Simulation summary

ωB97M-V/C-PCM//B3LYP-D4 gives Ge–O rupture in Ge(GeH3)2(OH)–OGeH3 by HF2⁻ in aqueous medium (cluster model, native GeOx) (extra explicit waters: 3, etchant: 1 M, mechanism: associative) (remark: this method missed its lab check) a ΔG(separated reactants → reactant complex) at 25 °C of 24.2 kJ/mol, a free energy of TS1 (Ge–F formation with H transfer) relative to the isolated reactants at 25 °C of 52.9 kJ/mol, a free energy of the adduct intermediate relative to the isolated reactants at 25 °C of 39.6 kJ/mol and a free energy of the product complex with respect to the isolated reactants at 25 °C of 34.4 kJ/mol.
LC-ωPBE-D3(BJ)/SMD//B3LYP-D4 predicts that the aqueous cleavage of the Si-O bond of Si-OH at a corner of the cage Si4O6, whose other corners bear H (a cluster model of SiO2) by acid hydrolysis with H3O⁺ (extra explicit waters: 3, etchant: 1 M, mechanism: associative) (remark: this method missed its lab check; probably too high, as the hydronium must stay beside the bond) has a ΔG(separated reactants → reactant complex) at 25 °C of 32.9 kJ/mol, a Gibbs free energy change at 25 °C from the separated reactants to transition state 1 (Si-O bond-forming step) of 71.1 kJ/mol, a free-energy difference at 25 °C (first intermediate, an adduct, minus separated reactants) of 59.7 kJ/mol, a G_rel of the 2nd TS (H transfer, 25 °C, reference: reactants at infinite separation) of 63.6 kJ/mol, a ΔG of the second intermediate vs. separated reactants (adduct, 25 °C) of 62.4 kJ/mol and a Gibbs free energy of TS3 (H transfer) relative to the separated reactants at 25 °C of 71.3 kJ/mol.